Computed values

According to rev-vdW-DF2, Ta(NH2)F5 adsorbed on the N-terminated (10-11) surface of ε-TaN (remark: a bond is so stretched that an adsorbate may be little more than its pieces; some starts fell apart, so it may be short-lived) has a nearest-neighbour Ta_ads–N_surf distance of 2.09 Å, a shortest bond from adsorbate Ta to surface Ta of 3.14 Å, a nearest-neighbour F_ads–Ta_surf distance of 2.06 Å, a nearest-neighbour N_ads–Ta_surf distance of 2.20 Å, a largest Ta-F bond length inside the adsorbate of 2.24 Å and a tantalum–nitrogen bond length in the adsorbate of 2.17 Å.